Simulation summary

| Compound | Space group | Case | Theory | Remark | Result |
|---|---|---|---|---|---|
| SiS | Cmc2₁ | biaxially strained by +1% in the (010) plane | r2SCAN+D3(BJ) | - | volume per atom 22.2 Å3/atom |
| Pt₅SiAs | P4/mmm | constrained to the Ni₅SiAs lattice | MACE-MPA-0 (machine-learned potential) | - | lowest q = 0 optical phonon frequency ν_opt (minus sign if imaginary) 103.7 cm-1 |
| Cs2N3I | P4/mbm | - | DFT (PBEsol) | - | volume per atom 29.2 Å3/atom |
| gold tin germanide Au₁₀SnGe | P1̄ | - | rMS-RPBEl | doubtful: it includes the strain energy of another functional's geometry | energy of mixing ΔE_mix (reference states: Au₅Ge and Au₅Sn, both in space group C2/m) -0.380 meV atom⁻¹ |
| ScZrRuIr intermetallic | F4̄3m | - | DFT-LDA | - | volume per atom 16.2 Å3/atom |
| NbRh3Ga2 | P4/mmm | - | HSE06 hybrid DFT | - | E_f -0.86 eV per atom |
| FeCoAl2 | Fm-3m | - | PBEsol+DMFT | - | max. long-lived d moment (PM state) 0.346 μ_B; max. d-shell μ_inst 1.634 μ_B; mass enhancement factor 1.440 |
| Al₄GaN₂As₃ | I4̄m2 | constrained to the GaAl₄N₂P₃ lattice | r2SCAN meta-GGA | - | avg. NN distance r_NN 2.113 Å; average distance from the As site to its 4 nearest neighbors 2.331 Å |
| GaLuB₂O₆ | R3̄ | - | DFT (PBEsol) | - | Θ_D (elastic) 569.2 K |
| Zn₂Mg₃S₃Se₂ | R3m | - | r2SCAN meta-GGA | - | volume per atom 22.8 Å3/atom |
| Sr4SbTe2Cl | I4/mmm | - | DFT-LDA | - | E_f -1.73 eV per atom |
| CsKRb2Mg4P4 | I4mm | - | r2SCAN+D3(BJ)-ATM | without LO-TO splitting | maximum zone-center phonon frequency (no LO-TO splitting) 345 cm-1 |
| B19 IrMo | Pmma | biaxially strained by +2% in the (001) plane | vdW-DF2 | doubtful: differences from other cells or methods may come from unequal k-meshes, smearings or other settings | lowest q = 0 optical phonon frequency ν_opt (minus sign if imaginary) 27.11 cm-1 |
| HfNb2RuN4 | P3m1 | - | r2SCAN meta-GGA | - | volume per atom 11.0 Å3/atom |
| 1T-TaS₂ | P3̄m1 | biaxially strained by -1.2% in the (0001) plane | HSE06+D3(BJ) | - | lowest q = 0 optical phonon frequency ν_opt (minus sign if imaginary) 247.8 cm-1 |
| silver zinc indium sulfide AgZnInS₃ | Cm | - | r2SCAN meta-GGA | - | volume per atom 22.8 Å3/atom |